crystal; space group; case; theory; result; experimental value
tetragonal ordered Sn0.25Si0.75; P-4m2, tetragonal; -; r2SCAN; "stiffness matrix element C33 133.3 GPa; stiffness matrix element C44 63.54 GPa; ν_VRH 0.224; Vickers hardness H_V from an empirical formula 8.009 GPa; longitudinal sound velocity v_l (polycrystalline) 6.434 km s⁻¹; polycrystalline shear wave velocity 3.836 km s⁻¹"; -
orthorhombic LaYbSe2S; Cmc2_1, orthorhombic; -; r2SCAN; electron band mass 0.55 m₀; -
tetragonal CoNi5; P4/mmm, tetragonal; -; AM05; magnetic moment 0.8 μB per atom; -
scheelite-type PbWO4; I4_1/a, tetragonal; ε_[001] = +0.5%, uniaxial; r2SCAN; "direction-averaged hole mass m_h (harmonic mean) 1.437 m₀; strain energy 0.030 meV atom⁻¹; uniaxial tensile stress (negative in compression) 0.343 GPa"; -
Pd4Co4Si3Ge; I4mm; -; r2SCAN; bulk modulus B 197 GPa; -
InGaAl5Sb7; R3m; -; GW (G0W0 from r2SCAN); theoretical energy band gap 1.2 eV; -
rhombohedral SrBiSbB2O7; R3, rhombohedral; -; RS-DDH; theoretical minimum direct band gap 4.623 eV; -
In3AuAl2Sb6; Pmm2; -; r2SCAN; ΔE_f -0.1 eV per atom; -
AuCu3-type UPb3; Pm-3m, cubic; -; HSE06; "density of states within about 0.4 eV of the Fermi energy 0.809 states/eV per atom; largest local magnetic moment (spin contribution) 2.716 μB"; ordered moment 1.7 μB (AuCu3 type, for U, neutron diffraction or Mössbauer)
tetragonal HfCo8; I4/mmm, tetragonal; alternating spin-up and spin-down (001) planes; PBEsol; cell volume per atom 11 Å3/atom; -
monoclinic Mo3VSe4Te4; Pm, monoclinic; uniaxial strain ∥ [010]: -4.5%, transverse dimensions constant; rev-vdW-DF2; "density of states within about 0.4 eV of the Fermi energy 0.410 states/eV per atom; strain energy 19.50 meV atom⁻¹; uniaxial tensile stress (negative in compression) -6.345 GPa"; -
rhombohedral Be2BO3H; R-3c, rhombohedral; (0001) in-plane biaxial strain of -3%; PBEsol; electron band mass 1.35 m₀; -
cubic W3Pb; Pm-3n, cubic; biaxially strained by +1.5% in the (111) plane, cell otherwise fixed; r2SCAN; "reflectivity R(λ = 589 nm) 55.41 %; refractive index at 589 nm 4.615; absorption index k at 589 nm 3.142; refractive index at 193 nm 2.069; absorption index k at 193 nm 2.295"; -
trigonal Cs2LiRhF6; P-3m1, trigonal; ε_[11-20] = +2%, uniaxial; PBEsol; "strain energy 0.701 meV atom⁻¹; uniaxial tensile stress (negative in compression) 0.662 GPa"; -
trigonal YScAu2Pb2; P3m1, trigonal; -; r2SCAN; cell volume per atom 24 Å3/atom; -
Sr2TeI2; R-3m; -; vdW-DF-cx; cell volume per atom 40 Å3/atom; -